Simulation summary

* orthorhombic FeAl6(100) with a tetragonal Ba2Nb5O9(001) overlayer: r2SCAN+rVV10 interfacial work of separation 1.74 J/m^2, minimum distance across the interface d_min 1.85 Å, interfacial contact potential -0.573 eV
* F-43m CdSe(110) on Fd-3m ZnCr2O4(110): r2SCAN+rVV10 interfacial work of separation 1.17 J/m^2, minimum distance across the interface d_min 2.31 Å, interface dipole barrier 0.0551 eV
* TiO2(112) (I41/amd) with a tetragonal ZrO2(100) overlayer: r2SCAN+rVV10 interfacial work of separation 1.21 J/m^2, minimum distance across the interface d_min 1.72 Å, interface dipole barrier -1.10 eV
* rock-salt MgO(100) with a trigonal Li2CeP2(0001) overlayer: r2SCAN+rVV10 interfacial work of separation 0.528 J/m^2, minimum distance across the interface d_min 2.03 Å, interface dipole barrier 0.133 eV
* hexagonal Ru(10-11) with a hexagonal SrAg5(11-21) overlayer, lattice match 2: r2SCAN+rVV10 interfacial work of separation 2.74 J/m^2, minimum distance across the interface d_min 2.63 Å, interfacial contact potential -1.43 eV
* orthorhombic CaBr2(010) with an orthorhombic CsS(101) overlayer, lattice match 2: r2SCAN+rVV10 interfacial work of separation 0.0953 J/m^2, minimum distance across the interface d_min 3.85 Å, interface dipole barrier -0.378 eV
* cubic OsSi(100) with a rhombohedral Ga2O3(10-11) overlayer: r2SCAN+rVV10 interfacial work of separation 2.20 J/m^2, minimum distance across the interface d_min 1.70 Å, interface dipole barrier 0.618 eV
* orthorhombic CaSO4(010) with a rock-salt LiI(100) overlayer: r2SCAN+rVV10 interfacial work of separation 0.365 J/m^2, minimum distance across the interface d_min 2.05 Å, interface dipole barrier 0.379 eV